First-principles data

Formula & Space group & Theory & Lightness (L*) & a* (CIELAB colour) & CIE 1976 b* coordinate & Chroma in the CIE L*a*b* colour space \\
\hline
NiRhPtSn & No. 216 & DFT (r2SCAN) & 76 & -5 & 3 & 6 \\
Ti3InH & No. 221 & DFT (r2SCAN) & 79 & -1 & 8 & 8 \\
CoPd3Al6 & No. 156 & DFT (r2SCAN) & 74 & -1 & 3 & 4 \\
Au6Ga2Al & P-62m & DFT (r2SCAN) & 92 & -1 & 1 & 2 \\